DFT results

1. free-standing (001) slab of tetragonal (P42/nmc) HfO₂ with 6 cation layers, indexed with a = 3.6 Å, b = 3.6 Å, c = 5.2 Å, coverage of 4 H₂O per 25 Å² on each surface: one-shot HSE06 on r2SCAN+rVV10 orbitals and geometries (remark: the same calculation in r2SCAN+rVV10 missed its lab check; the bare film is only metastable; it may have no barrier to the lower form; only metastable) ΔE per adsorbed H₂O with respect to the clean film (negative when adsorption is favored) -0.708 eV